First-principles data

adsorbate-free AlSb(110), reaction Al(CH3)3(g) → Al(CH3)2* + CH3* (dissociative adsorption; Al(CH3)2 goes to the Sb atom and CH3 to the Al atom) at two bonded surface atoms (bare Al and bare Sb), surface cell area 1.61 nm² / r2SCAN+rVV10 / Al-Sb bond length of the newly formed bond in the product: 2.65 Å / C-Al bond length of the newly formed bond in the product: 1.96 Å